Si7P in R-3m, no. 166, close pair by rSCAN (remark: doubtful: it includes the strain energy of another functional's geometry) → defect pairing energy (negative when pairing is favourable) 0.013 eV
Si6CN7 in Pm, no. 6, close pair by PET-OMat-S (machine-learned potential) → defect pairing energy (negative when pairing is favourable) -0.097 eV
ordered In3Te3.5Se0.5 in R3m, no. 160, far pair by SevenNet-0 (machine-learned potential) (remark: doubtful: it includes the strain energy of another functional's geometry) → defect pairing energy (negative when pairing is favourable) -0.026 eV
Pt4S2SbSe5 in Cm, no. 8, close pair by vdW-DF (remark: doubtful: it includes the strain energy of another functional's geometry) → defect pairing energy (negative when pairing is favourable) -0.279 eV